First-principles data

| Crystal | Symmetry | Case | Theory | Remark | Result |
|---|---|---|---|---|---|
| rhombohedral SnCdLi2Ge2 | R3m | - | MACE-MPA-0 (machine-learned potential) | - | ΔH_f -0.19 eV per atom |
| orthorhombic SnHfO4 | Pmmn | - | DFT (r2SCAN) | - | mean atomic volume 11.3 Å3/atom |
| ordered MoS1.5Se0.5 | - | nanosheet, +2% in-plane biaxial strain | GLLB-SC | - | electron effective mass m* 0.41 m_0 |
| Na6LiAuS4 | C2/m | - | DFT (PBE) | doubtful | hole effective mass m_h* harmonically averaged over directions 1.855 m_0 |
| tetragonal ordered PbZr0.5Ti0.5O3 | P4/mmm | - | DFT (PBEsol) | - | ΔH_f -2.46 eV per atom |
| NbZrHfSe6 | - | nanosheet, +1.5% in-plane biaxial strain | PET-OMAD-S (machine-learned potential) | - | E(ε) − E(0) 3.726 meV atom⁻¹; mean in-plane 2D stress (positive = tensile) 1.032 N/m |
| CoCu | P63/mmc | - | DFT (r2SCAN) | - | mean atomic volume 11.3 Å3/atom |
| MoSi2-type AlAu2 | - | - | PBE+D3(BJ)-ATM | - | lowest q = 0 optical phonon frequency ν_opt (minus sign if imaginary) 89.68 cm^-1 |
| monoclinic ordered GeS0.5Te0.5 | Cm | uniaxial ε_[100] = +2.4%, ε_⊥ = 0 | DFT (PBEsol) | - | electron effective mass m* 0.14 m_0 |
| tetragonal SnCuO2 | I4mm | - | DFT (r2SCAN) | doubtful | largest local magnetic moment (spin contribution) 0.557 Bohr magnetons |
| trigonal Sn2Hf4CN | P-3m1 | in the unit cell of Ti4Sn2CN | WC | - | theoretical band gap 0.00 eV |
| orthorhombic SnInAg6 | Pmm2 | +1.5% (100) biaxial strain | DFT (r2SCAN) | - | largest Ag–ligand distance in the first coordination shell 3.121 Å |